Simulation summary

HSE run on LuNbO4 (P-4m2) finished: calculated band gap = 3.04 eV
revTPSS run on AuSn8Sb (C222, no. 21) finished: DOS near EF (about ±0.2 eV) = 0.486 states/eV per atom
GFN1-xTB (tight binding) run on Co3NiSi8 (Cmmm, no. 65), +2% biaxial strain in the (010) plane finished: strain energy = 4.161 meV per atom, average in-plane stress (tensile positive) = 2.573 GPa
PET-OMat-S (machine-learned potential) run on 4H-SiC, -2.4% uniaxial strain along [0001] finished: strain energy = 10.34 meV per atom, applied uniaxial stress (σ > 0 for tension) = -13.21 GPa
PET-OMat-S (machine-learned potential) run on TiMn5Sn2 (Amm2), +3% biaxial strain in the (100) plane finished: strain energy = 11.79 meV per atom, average in-plane stress (tensile positive) = 3.882 GPa
PET-OMat-S (machine-learned potential) run on V4ZrN5 (R-3m) finished: isotropic shear modulus μ (Hill approximation) = 115.4 GPa, modulus of elasticity (Hill average) = 302.4 GPa, elastic stiffness coefficient c11 = 384.0 GPa, elastic stiffness coefficient c12 = 172.1 GPa, elastic stiffness coefficient c13 = 226.4 GPa, elastic stiffness coefficient c33 = 388.0 GPa
r²SCAN run on Hf4O7Te (Pmm2, no. 25) (remark: doubtful: it includes the strain energy of another functional's geometry) finished: enthalpy of formation = -3.27 eV per atom
GGA-PBE run on CdZnSeTe (Pm) finished: unit-cell edge length a = 7.131 Å, lattice constant b = 4.359 Å, c-axis length = 7.607 Å, mass density = 5.399 g/cm^3, average nearest-neighbour interatomic distance = 2.597 Å, conventional-cell β = 90.49 degrees
PBE+D3 run on KLi3GeO4 (P-1, no. 2), -1.5% biaxial strain in the (001) plane (remark: doubtful: it includes the strain energy of another functional's geometry) finished: strain energy = -9.840 meV per atom
LDA run on BiSbTe3 (R3m) finished: isotropic shear modulus μ (Hill approximation) = 25.54 GPa, modulus of elasticity (Hill average) = 63.66 GPa, elastic stiffness coefficient c11 = 82.72 GPa, elastic stiffness coefficient c12 = 21.94 GPa, elastic stiffness coefficient c13 = 29.53 GPa
GGA-PBEsol run on rutile VO2, +1.2% biaxial strain in the (110) plane finished: magnetization M = 0.33 μ_B/atom
r²SCAN run on GeSiCSn (P3m1, no. 156) (remark: doubtful: it includes the strain energy of another functional's geometry) finished: enthalpy of formation = 0.49 eV per atom
r2SCAN+rVV10 run on Sn2SeTe3 (P3m1) finished: enthalpy of formation = -0.08 eV per atom
r²SCAN run on fluorite-type LuH2 (Fm-3m) finished: DOS near EF (about ±0.2 eV) = 0.181 states/eV per atom, average band velocity magnitude at EF = 7.690 10⁵ m/s, isotropic shear modulus μ (Hill approximation) = 70.31 GPa, modulus of elasticity (Hill average) = 170.0 GPa, elastic stiffness coefficient c11 = 165.7 GPa, elastic stiffness coefficient c12 = 63.15 GPa
GGA-PBEsol run on Fe3Co3Zn2C2 (P4mm), -1% biaxial strain in the (001) plane finished: DOS near EF (about ±0.2 eV) = 0.719 states/eV per atom, spin polarisation near the Fermi level = -68.29 %, largest single-site spin moment (m_max) = 1.426 Bohr magnetons, strain energy = 3.452 meV per atom, average in-plane stress (tensile positive) = -5.714 GPa
WC run on rock-salt SrS (Fm-3m, no. 225), +2% uniaxial strain along [001] finished: softest optical mode frequency at q = 0 (negative if unstable) = 165.5 cm-1
r²SCAN run on YLuAl2O6 (R3) finished: calculated band gap = 4.82 eV
r²SCAN run on ZrSiN2O (Cc, no. 9) finished: effective mass of electrons = 2.28 m₀
GGA-PBE run on Cd2ZnSe3 (I4/mmm, no. 139) finished: atomic volume = 22.4 Å³ per atom
GGA-PBEsol run on LaScAl2O6 (R32, no. 155) (remark: without LO-TO splitting) finished: highest Γ-point phonon frequency = 761 cm-1
HSE06+D3(BJ) run on B1 MgSe finished: calculated band gap = 2.63 eV [expt.: MgSe (zinc blende, F-43m): band gap = 4.05 eV (300 K)]
PET-OMat-S (machine-learned potential) run on Ti3Mn3InSb (Amm2), +1.6% biaxial strain in the (001) plane finished: strain energy = 4.412 meV per atom, average in-plane stress (tensile positive) = 2.656 GPa
GGA-PBE run on ZrWN2 (R-3m, no. 166) finished: atomic volume = 11.1 Å³ per atom
PBE+D3(BJ) run on B4N3As (Imm2, no. 44) finished: atomic volume = 10.9 Å³ per atom